- Nb2BAs in P-6m2, #187: r2SCAN volume per atom 15.6 Å^3/atom
- NbTlS2 in P-6m2, #187: r2SCAN+rVV10 volume per atom 20.3 Å^3/atom
- KFeZnAs2 in I-4m2: r2SCAN volume per atom 22.6 Å^3/atom
- NbCuK2Se4 in Fddd, #70: r2SCAN+rVV10 volume per atom 28.4 Å^3/atom
- InScO2 in R-3m, #166: r2SCAN+rVV10 volume per atom 14.2 Å^3/atom
- Ru3PaC in Pm-3m, #221: r2SCAN volume per atom 14.3 Å^3/atom
- SnCsBr2Cl in Pmc2_1, #26: r2SCAN+rVV10 volume per atom 36.5 Å^3/atom
- CaCdSn2O6 in Imm2: HSE06 volume per atom 12.3 Å^3/atom
- Cd5Au6Sr2O2 in I4/mmm, #139, NSP calculation: r2SCAN+rVV10 volume per atom 18.3 Å^3/atom
- NbMgC2O5 in P-1, #2: r2SCAN+rVV10 volume per atom 13.3 Å^3/atom
- Ni2SrGe in R-3m, #166: r2SCAN volume per atom 19.0 Å^3/atom
- La2GeSiSe in R3m: r2SCAN+rVV10 volume per atom 25.0 Å^3/atom